Simulation summary

| crystal | space group | method | ΔEf [eV/atom] |
|---|---|---|---|
| Ag6In2Al | C2/c | r2SCAN | 0.0 |
| Fe12La2P7 | Pm | r2SCAN | -0.5 |
| AcCmN2 | R-3m | r2SCAN | -1.4 |
| AlPtSc2S | P4/nmm | r2SCAN | -1.5 |